Within r2SCAN with HSE06 band edges, La substituting for Hg (La_Hg) in orthorhombic BeHgS₂ (Pna2₁, orthorhombic) (remark: further charges may be stable) is found to have a transition level above valence band (+1/-1) of 2.31 eV and a transition level below conduction band (+1/-1) of 0.26 eV.
Within r2SCAN with HSE06 band edges, C substituting for O (C_O) in tetragonal HgNa₂O₂ (I4/mmm, tetragonal) is found to have a transition level above valence band (+2/+1) of 0.28 eV, a transition level below conduction band (+2/+1) of 2.68 eV, a transition level above valence band (+1/0) of 1.37 eV and a transition level below conduction band (+1/0) of 1.59 eV.
Within r2SCAN+U, a disordered solid solution of LaV₀.₈₇₅Sc₀.₁₂₅O₃ (P2₁/c, monoclinic) is found to have a volume of 12.3 Å³/atom.
Mg substituting for In (Mg_In) in orthorhombic InAsSe₃ (Cmc2₁, orthorhombic) was studied in DD-RSH-CAM, where its transition level above valence band (0/-1) equals 0.01 eV and its transition level below conduction band (0/-1) equals 1.24 eV.
Within r2SCAN+rVV10, rhombohedral Bi₂BaAs₂ (R3̄m, rhombohedral) is found to have an exfoliation energy of 47.7 meV/Å², an exfoliation energy of 179 meV/atom, a layer states at Fermi level of 0.77 per eV per atom, a layer work function of 4.03 eV and a layer thickness between outermost nuclei of 6.24 Å.
Within r2SCAN+rVV10 with HSE06 band edges, a vacancy on the Sb sublattice (V_Sb) in monoclinic Al₂GaSb₃ (Cc, monoclinic) (site 4a at 0.12 0.08 0.37, in the growth that favours it most) (remark: further charges may be stable) is found to have a formation energy with Fermi level at valence band top (charge +3) of 3.11 eV, a formation energy with Fermi level at valence band top (charge +2) of 3.05 eV, a formation energy with Fermi level at valence band top (charge +1) of 2.65 eV, a formation energy with Fermi level at valence band top (charge 0) of 3.04 eV, a formation energy with Fermi level at valence band top (charge -1) of 3.40 eV and a formation energy with Fermi level at valence band top (charge -2) of 4.54 eV.
The (0001) surface of hematite (Fe₂O₃) (Fe-terminated, with 3 O beneath) was studied in r2SCAN+U, where its outer atoms move out from slab middle (Fe) equals -0.57 Å.
N substituting for Te (N_Te) in monoclinic RuAsTe (P2₁/c, monoclinic) was studied in r2SCAN with HSE06 band edges, where its transition level above valence band (+3/+2) equals 0.59 eV, its transition level below conduction band (+3/+2) equals 1.05 eV, its transition level above valence band (+2/+1) equals 0.66 eV, its transition level below conduction band (+2/+1) equals 0.98 eV, its transition level above valence band (+1/-1) equals 0.93 eV and its transition level below conduction band (+1/-1) equals 0.71 eV.
Na vacancy in K3NaTh2O6 (C2/c) was studied in r2SCAN with HSE06 band edges (remark: further charges may be stable), where its transition level above valence band (0/-1) equals 1.10 eV and its transition level below conduction band (0/-1) equals 4.16 eV.
Ti on Nb's site in AgCu2NbSe4 (P-42m) (in the growth that favours it most) was studied in r2SCAN+rVV10 with HSE06 band edges, where its formation energy with Fermi level in mid gap equals 0.14 eV.
Within r2SCAN with HSE06 band edges, Ti on Ta's site in Li7TaO6 (R3) is found to have a zero phonon line (electron capture at charge 0) of 4.28 eV, a relaxation energy (electron capture at charge 0) of 1.39 eV, a mean phonon energy (electron capture at charge 0) of 68 meV, a lower bound on the Huang Rhys factor (electron capture at charge 0) of 20.3, a classical barrier to nonradiative capture (electron capture at charge 0) of 1.51 eV and an emission peak if radiative (electron capture at charge 0) of 2.89 eV.
Al substituting for Ge (Al_Ge) in hexagonal BaGeSi₃O₉ (P6̄c2, hexagonal) (in the growth that favours it most) was studied in r2SCAN with HSE06 band edges (remark: further charges may be stable), where its formation energy with Fermi level at valence band top (charge 0) equals 1.27 eV and its formation energy with Fermi level at valence band top (charge -1) equals 2.97 eV.
Cl substituting for O (Cl_O) in monoclinic NaNO (P2₁/c, monoclinic) (site 4e at 0.03 0.15 0.86) was studied in r2SCAN with HSE06 band edges, where its transition level above valence band (+1/0) equals 1.43 eV, its transition level below conduction band (+1/0) equals 3.46 eV, its transition level above valence band (0/-1) equals 2.81 eV and its transition level below conduction band (0/-1) equals 2.09 eV.
The (010) surface of orthorhombic IrCrSc₂O₈ (Cmmm, orthorhombic) (terminated by 2 O, with Sc₂CrIrO₄ beneath) was studied in r2SCAN meta-GGA, where its tensile surface stress averaged over directions equals 1.7 N/m.
tetragonal Cu₂Ca₃O₄Br₂ (I4/mmm, tetragonal) was studied in r2SCAN+rVV10, where its exfoliation energy equals 18.4 meV/Å², its exfoliation energy equals 25 meV/atom, its layer ionisation energy equals 6.00 eV and its layer electron affinity equals 5.50 eV.
Within r2SCAN meta-GGA, a neutral vacancy on the S sublattice (V_S) in famatinite Cu₃SbS₄ (S-rich) is found to have a defect formation energy of 0.86 eV.
Within r2SCAN+rVV10 with HSE06 band edges, a vacancy on the H sublattice (V_H) in monoclinic C₁₀H₁₀Na₂O₈S₂ (P2₁/c, monoclinic) (site 4e at 0.32 0.24 0.87, in equilibrium with the phases into which the crystal would decompose) is found to have a formation energy with Fermi level in mid gap of 2.19 eV.
Within r2SCAN with HSE06 band edges, a Li interstitial (Liᵢ) in orthorhombic Y₂S₃ (Pnma, orthorhombic) is found to have a transition level above valence band (+1/0) of 1.43 eV and a transition level below conduction band (+1/0) of 0.02 eV.
Within r2SCAN meta-GGA, the (111) surface of double perovskite PtMgLa₂O₆ (O-terminated, with 3 O beneath) is found to have a filled surface states above valence top of 0.36 eV, an empty surface states below conduction bottom of 1.69 eV and a tensile surface stress averaged over directions of 0.8 N/m.
A disordered solid solution of GdTi₀.₇₅Fe₀.₂₅O₃ (Pnma, orthorhombic) was studied in r2SCAN+U, where its mean sizes of spin moments in atomic spheres (Gd) equals 6.84 μB, its mean sizes of spin moments in atomic spheres (Ti) equals 0.45 μB and its mean sizes of spin moments in atomic spheres (Fe) equals 3.41 μB.
The (201̄) surface of monoclinic Cu₃AgF₆ (C2/m, monoclinic) (terminated by 2 F, with F, pattern: 1 of 2 that end so beneath) was studied in r2SCAN meta-GGA, where its tensile surface stress averaged over directions equals 1.1 N/m.
The (0001) surface of rhombohedral Zr₅C₄N (R3̄m, rhombohedral) (terminated by a half layer of N, with Zr beneath) was studied in r2SCAN meta-GGA, where its outer atoms move out from slab middle (N) equals -0.36 Å.
The (0001) surface of trigonal P (P3̄m1, trigonal) (P-terminated, with P beneath, from the bulk band edges) was studied in HSE06 hybrid DFT, where its ionization energy equals 5.32 eV.
Within HSE06 hybrid DFT, B hopping between interstitial positions in bulk 2H-WSe₂ (-1 charge state) is found to have a migration barrier (within the (0 0 1) plane) of 1.77 eV.
Within r2SCAN meta-GGA, the (01-12) surface of ternary skutterudite Rh2Ge3Se3 (R-3) (ending in Ge over Ge2Se2, from the bulk band edges) is found to have an ionization energy of 4.57 eV.
A neutral vacancy on the O sublattice (V_O) in monoclinic BaSnP₂O₈ (C2/m, monoclinic) (site 4i at 0.24 0 0.56, O-rich) was studied in r2SCAN meta-GGA, where its unrelaxed formation energy equals 4.96 eV and its change of net moment equals 0.0 μB.
The (107) surface of tetragonal Ge₅Te₄Se (I4/mmm, tetragonal) (Ge-terminated, with Ge, Te, Ge, Se and Te beneath and, on the other side, Ge-terminated, with Ge, Te, Te and Te beneath) was studied in r2SCAN+rVV10, where its mean surface energy equals 0.45 J/m² and its mean tensile surface stress averaged over directions equals 0.2 N/m.
Within r2SCAN with HSE06 band edges, N on S's site in Cd2ZnS3 (Imm2) (site 2b at 0 0.5 0.72) is found to have a unpaired electrons (charge +2) of 1, a unpaired electrons (charge +1) of 0.00, a unpaired electrons (charge 0) of 1 and a unpaired electrons (charge -1) of 0.00.
Si on Ga's site next to a vacancy of Ga in wurtzite GaN (P63mc) was studied in r2SCAN meta-GGA, where its transition level above valence band (+1/0) equals 0.38 eV, its transition level above valence band (0/-1) equals 1.00 eV and its transition level above valence band (-1/-2) equals 1.39 eV.
Si substituting for Al (Si_Al) in tetragonal AlGaCu₂Se₄ (I4̄2m, tetragonal) was studied in r2SCAN with HSE06 band edges, where its transition level above valence band (+1/0) equals 1.35 eV and its transition level below conduction band (+1/0) equals 0.02 eV.
Interstitial H in Ca3MgO4 (Cmmm) was studied in r2SCAN with HSE06 band edges, where its transition level above valence band (+1/-1) equals 3.73 eV and its transition level below conduction band (+1/-1) equals 1.89 eV.
Within r2SCAN meta-GGA, the (001) surface of PrMoO4Br (P-1) (ending in Br over O) is found to have a surface energy of 0.46 J/m2.